First-principles data

r²SCAN-L gives Al2Cu3Ag2 (space group C2/m) (-3% uniaxial strain along [001]) a density of states within about 0.2 eV of the Fermi level of 0.264 states/eV per atom.

GGA-PBEsol gives Mg3Ba (space group Pmmm) a density of states within about 0.2 eV of the Fermi level of 0.790 states/eV per atom, a Drude plasma energy (mean over directions) of 4.760 eV and a resistivity times mean free path, ρλ (mean over directions) of 14.09 10⁻¹⁶ Ω m².

r²SCAN gives Sc2AlN3 (space group C2/m) (+2.25% shear strain between [010] and [100]) (remark: without LO-TO splitting) a top optical phonon of 765 cm-1.

OFR2 predicts that BiTi2Hf2Sb (space group I4mm) has a volume of 20.3 Å³/atom.

MACE-MPA-0 (machine-learned potential) predicts that Pt4Ru (space group I4/m) has an elastic constant C44 of 125.8 GPa, a Poisson's ratio (Hill average) of 0.342, a longitudinal speed of sound in a polycrystal of 4.593 km/s, a transverse speed of sound in a polycrystal of 2.251 km/s and an elastic Debye temperature of 303.7 K.

sX-LDA predicts that Mg2NBr (space group R-3m) has a theoretical smallest direct gap of 2.828 eV.

LDA gives SnScMg2 (space group P4/mmm) (at 4 GPa) a lowest optical phonon at the zone centre (negative if imaginary) of 162.4 cm⁻¹.

GGA-PBEsol predicts that BaKAuF6 (space group C2) (remark: doubtful: it relaxed to a cell whose proportions differ from the given one's by over 8%) has a mean electron mass of 3.61 m_e.

optB88-vdW predicts that SrIn2O4 (strontium indate) (space group Pnma) (-1.2% uniaxial strain along [001]) has a theoretical band gap of 1.99 eV. Measurements on unstrained SrIn2O4 (tunnel structure, Pnma) find a band gap of 3.6 eV.

r²SCAN predicts that Y4Ti4Ga3Ge (space group I4mm) (remark: doubtful) has a net moment of 0.29 μB/atom.

PET-OMAD-S+D3(BJ) (machine-learned potential) predicts that Te2Se (space group R3m) (-2.4% biaxial strain in the (0001) plane) has an energy relative to the unstrained cell of 5.508 meV/atom and a mean in-plane stress, positive in tension of -1.353 GPa.

HISS+SOC gives In3AlAs2Sb2 (space group P3m1) (at 6 GPa) a theoretical band gap of 0.45 eV.

PET-MAD-S 1.6+D3(BJ) (machine-learned potential) gives Al2SnO5 (space group Cmcm) a volume of 10.9 Å³/atom.

HSE06 gives W2InLuO8 (space group P-3m1) (on the lattice of ScInW2O8) a theoretical smallest direct gap of 4.926 eV.

r²SCAN gives NaTaO3 (space group R3c) a density of 7.070 g/cm³, a mean distance to the nearest neighbour of 2.027 Å, a lattice constant a of 5.486 Å, a lattice constant c of 13.62 Å and a mean distance from the Na site to its 6 nearest neighbours of 2.507 Å. When NaTaO3 (perovskite type, Pnma) is measured, the density is 7.119 g/cm³ (X-ray cell volume).

GGA-PBEsol predicts that IrCo3Nb4 (space group I4/mmm) (-3% uniaxial strain along [110]) has a lowest optical phonon at the zone centre (negative if imaginary) of 54.10 cm⁻¹.